Calculations on W<sub>2</sub>CoAl<sub>3</sub> [No. 166] with r2SCAN yield a cell volume per atom of 14 A^3/atom.
Calculations on Ag2CoSnS4 [I-4] with HSE06 yield a total magnetic moment per atom of 0.0 Bohr magnetons per atom.
With MACE-MPA-0 (machine-learned potential), we obtain for Sr<sub>2</sub>Rh<sub>4</sub>NiSb<sub>3</sub> [No. 115] (remark: without LO-TO splitting) a highest-frequency Γ mode without LO–TO splitting of 199 cm-1.
Calculations on Ti<sub>3</sub>Ru<sub>2</sub>Fe [No. 123] (external pressure of 6 GPa) with r2SCAN yield a cell volume per atom of 14 A^3/atom.